{"formula": "scandium tungsten carbide (Sc₂WC₃)", "sg": "Pbam", "xc": "DFT (r2SCAN)", "imaginary part of the dielectric constant due to interband transitions at 0.5 eV": 39, "imaginary part of the dielectric constant due to interband transitions at 0.75 eV": 31, "imaginary part of the dielectric constant due to interband transitions at 1 eV": 28, "imaginary part of the dielectric constant due to interband transitions at 1.25 eV": 22, "imaginary part of the dielectric constant due to interband transitions at 1.5 eV": 18, "imaginary part of the dielectric constant due to interband transitions at 2 eV": 14}
{"formula": "zirconium aluminum arsenide (Zr₄AlAs)", "sg": "P4/mcc", "xc": "DFT (r2SCAN)", "imaginary part of the dielectric constant due to interband transitions at 0.5 eV": 53, "imaginary part of the dielectric constant due to interband transitions at 0.75 eV": 45, "imaginary part of the dielectric constant due to interband transitions at 1 eV": 35, "imaginary part of the dielectric constant due to interband transitions at 1.25 eV": 29, "imaginary part of the dielectric constant due to interband transitions at 1.5 eV": 23, "imaginary part of the dielectric constant due to interband transitions at 2 eV": 22}